Task: estimate the HSE06@PBE result for W2Se3Te in C2/m, monoclinic.
Answer: calculated electronic band gap 1.3 eV

Task: estimate the r2SCAN result for B33 ZrNi.
Answer: density of electronic states g(E) within roughly 0.2 eV on either side of the Fermi level 0.575 states/eV per atom and average Fermi velocity 3.511 10⁵ m/s

Task: estimate the vdW-DF-C09 result for a neutral Mg-on-Ti antisite in MgB2TiO6 in R-3 (40-atom cell) (remark: doubtful: a missing or small moment may come from starting with too little spin, or none).
Answer: total spin moment per cell 0.000 Bohr magnetons and largest atomic spin magnetic moment 0.000 Bohr magnetons

Q: What does LDA give for Ir3Rh(010) in C2/m, monoclinic (5.4-Å-thick slab)?
A: The work function φ is 4.9 eV.

Q: What does PBEsol give for BaSrTiNbO6 in F-43m, cubic?
A: The formation enthalpy is -3.1 eV per atom.

Q: What does PBE give for Cd5Hg3SSeTe6 in P1, triclinic?
A: The formation enthalpy is -0.4 eV per atom.

Task: estimate the PBEsol result for TaMoC2(100) in Imm2, orthorhombic (4.4-Å-thick slab).
Answer: mean nearest-neighbor separation 2.074 Å, distance between the top and bottom atomic planes of the slab 2.792 Å and minimum interatomic distance 2.001 Å

Task: estimate the PBEsol result for Pd substituting for Ru (next to 8 Ru and 4 Ta) in TaNbRu6 in P4/mmm (1 in 24).
Answer: substitution energy -0.5 eV

Task: estimate the PBE result for CoAuSi2(110) in Pmc21, orthorhombic (9.0-Å-thick slab).
Answer: work function φ 4.9 eV

Q: What does PBE give for silicon(111) (H-passivated thin film, t = 18.8 Å)?
A: The electron affinity χ is 3.9 eV.

Task: estimate the LDA result for orthorhombic platinum monogermanide(100) (11.4-Å-thick slab) (remark: doubtful).
Answer: density of electronic states g(E) within roughly 0.2 eV on either side of the Fermi level 0.308 states/eV per atom

Task: estimate the PBE result for AlGa2N3(10-10) in P-3m1, trigonal (7.7-Å-thick slab).
Answer: mean nearest-neighbor separation 1.951 Å, distance between the top and bottom atomic planes of the slab 6.526 Å and minimum interatomic distance 1.850 Å